At the PBEsol level, a single Fe adatom at a B step (with a triangular microfacet) of Au(111) (remark: the same calculation in r2SCAN+rVV10 missed its lab check on metal adatoms) shows an adsorption energy at the step's foot, from the free atom (negative if bound) of -4.269 eV.
At the r2SCAN+rVV10 level, a single Sb adatom at a triangular-microfacet step edge (B step) on the (111) face of Ag (remark: not checked against measurements) shows an adsorption energy at the step's foot, from the free atom (negative if bound) of -3.519 eV.